Formula  System  Theory  Remark  Result
B4 zinc oxide  Ba-for-Zn substitution (BaZn), charge q = 0, n_def = 1×10²⁰ cm⁻³  r2SCAN + T-matrix and Boltzmann transport  this method missed its lab check  mean phonon-defect scattering rate from the mass change alone (1.5 THz) 1.9 ns⁻¹; mean phonon-defect scattering rate from the mass change alone (2 THz) 12 ns⁻¹; mean phonon-defect scattering rate from the mass change alone (3 THz) 27 ns⁻¹; mean phonon-defect scattering rate from the mass change alone (4 THz) 20 ns⁻¹
HfO2/nitrided SiO2 on Si(001)  Hf atom (bonded to 7 O at 2.02 to 2.55 Å; 1.9 Å into the amorphous HfO2 from the SiO2/HfO2 interface nearest the channel's upper face) in a stack  HSE06 ΔSCF  atoms' shifts narrowly missed their lab check; one small model of the interface; a final state kept from drawing electrons into an empty level; the frozen core made Hf's shifts 21% too large in test molecules  core-level Hf 4f binding-energy shift (relative to the mean line inside the amorphous HfO2) 0.38 eV
(-111) surface of monoclinic HfO2, originally clean, then dosed with 3.1 HF per nm²  recoil ejection of HfF from the surface, outward normal recoil of the entire HfF group, E = 25.49 eV (5 Hf-O bonds to the substrate, Hf depth 2.23 Å from the topmost atom), 1.31 nm² lateral cell, 0 K, 1 trajectory, ejected fragment = kicked atoms + ligands carried along − any that split off  r2SCAN molecular dynamics  -  greatest force pulling the departing fragment back 7.95 eV/Å; rise of the departing fragment at the greatest force 1.99 Å
aqueous-phase reaction between NH2OH and SiH4 forming SiH3(ONH2) and H2  purely implicit solvation in pure water, undissociated molecules at 1 M  r2SCAN-D4/SMD//B3LYP-D4  checked against only a few measurements  Gibbs energy of reaction at 25 °C -49.7 kJ/mol